Computed values

- Ag3GaLa [Cm]: r2SCAN+SOC (remark: doubtful: it relaxed to a cell whose proportions differ from the given one's by over 8%) calculated band gap 0.00 eV
- YCuGa2Al4 [P4/mmm]: MACE-MPA-0 (machine-learned potential) lowest zone-center optical phonon frequency (negative if imaginary) 67.79 1/cm
- AgAuS4Y2 [Pm]: HISS atomic volume 23.6 Å³/atom
- BaBi2O2SrTe3 [Cm]: MACE-MPA-0 (machine-learned potential) bulk modulus B0 28 GPa
- zincblende NTi: MS-B86bl formation enthalpy -1.33 eV/atom [expt.: NTi (rock-salt (B1), Fm-3m): formation enthalpy = -338 kJ/mol (293 K)]
- MoTa2Ti [Fm-3m]: BEEF-vdW lowest zone-center optical phonon frequency (negative if imaginary) 111.1 1/cm
- AgGeLaSr [F-43m]: DFT (PBEsol) atomic volume 26.5 Å³/atom
- Cu3N [Pm-3m], +3% strain applied along the [111] axis: CAM-B3LYP calculated minimum direct band gap 4.200 eV, energy relative to the unstrained structure 2.516 meV/atom, axial stress under uniaxial loading (tensile positive) 1.953 GPa [expt.: Cu3N (Pm-3m): smallest direct gap = 2.15 eV (film, deposited in pure N2 at 5.0 Pa, Tauc plot)]
- Heusler Co2FeSi, [001] axis strained by -3.6%, remaining dimensions unchanged: r2SCAN meta-GGA calculated band gap 0.00 eV
- NbCoGa2 [P4/mmm], -2% uniaxial strain along [100]: HSE12s N(E) within ~0.2 eV of EF 0.389 states/eV per atom, near-EF spin polarization -37.07 %, largest atomic spin magnetic moment 1.886 Bohr magnetons
- SeTeTi [P-3m1]: r2SCAN+rVV10 lowest zone-center optical phonon frequency (negative if imaginary) 23.48 1/cm
- Hf2OTi2 [P4/mmm]: MGGAC N(E) within ~0.2 eV of EF 0.644 states/eV per atom
- TaIrNi [P63/mmc]: HISS lowest zone-center optical phonon frequency (negative if imaginary) 70.60 1/cm
- AgCuIn2S4 [I-4]: HSE06 hybrid DFT (remark: without LO-TO splitting) highest phonon wavenumber at q = 0 (without LO–TO splitting) 327 1/cm
- SeTl2 [P-3m1]: DFT (PBEsol) lowest zone-center optical phonon frequency (negative if imaginary) 54.47 1/cm
- HfNbO6Pb2 [R3m]: HSE06 hybrid DFT atomic volume 13.8 Å³/atom
- NbIr [P2/m]: HSE06 hybrid DFT (remark: without LO-TO splitting) highest phonon wavenumber at q = 0 (without LO–TO splitting) 210 1/cm
- CaZrIr2 [P4/mmm]: DFT-LDA (remark: doubtful) N(E) within ~0.2 eV of EF 0.397 states/eV per atom, ⟨vF⟩ 5.051 10⁵ m/s
- Ag3Sn4 [R-3m]: r2SCAN meta-GGA (remark: without LO-TO splitting) highest phonon wavenumber at q = 0 (without LO–TO splitting) 165 1/cm
- CuSiSn2Sr [I4mm]: r2SCAN+rVV10 calculated band gap 0.00 eV
- As7BGa5In [R3m], -3% strain applied along the [0001] axis: PET-OMAD-S+D3(BJ) (machine-learned potential) atomic volume 21.1 Å³/atom
- FO2Pt [C2221]: vdW-DF-C09 (remark: doubtful: it relaxed to a cell whose proportions differ from the given one's by over 8%) formation enthalpy -0.63 eV/atom
- Ba2BiGaO6 [Fm-3m]: r2SCAN meta-GGA lowest zone-center optical phonon frequency (negative if imaginary) 51.47 1/cm
- AlAuZr [P63/mmc], +3% strain applied along the [11-20] axis: PET-OMAD-S (machine-learned potential) atomic volume 18.0 Å³/atom
- AlGa2Te3 [C2/m], +1.2% strain applied along the [010] axis: r2SCAN0 calculated band gap 2.61 eV
- Cd2InKSe4 [I-42m]: DFT-LDA (remark: doubtful: it includes the strain energy of another functional's geometry) formation enthalpy -0.61 eV/atom
- N3Ta4Ti2 [Cm]: PET-OMAD-S (machine-learned potential) (remark: without LO-TO splitting) highest phonon wavenumber at q = 0 (without LO–TO splitting) 633 1/cm
- InO4Rb2Tl [P2/m]: r2SCAN meta-GGA atomic volume 16.2 Å³/atom
- ordered InP0.2As0.8 [Imm2]: PET-MAD-S 1.6 (machine-learned potential) (remark: without LO-TO splitting) highest phonon wavenumber at q = 0 (without LO–TO splitting) 308 1/cm
- Ca2Mg2AsS2Cl [Imm2]: DFT-LDA harmonic mean of the directional hole effective masses 0.538 m_e
- ScInSe2O6F2 [Pm]: HSE06 hybrid DFT calculated band gap 5.19 eV
- FeCoSi2 [P4/mmm]: mBEEF N(E) within ~0.2 eV of EF 0.340 states/eV per atom, ⟨vF⟩ 4.043 10⁵ m/s, near-EF spin polarization 68.81 %, largest atomic spin magnetic moment 0.638 Bohr magnetons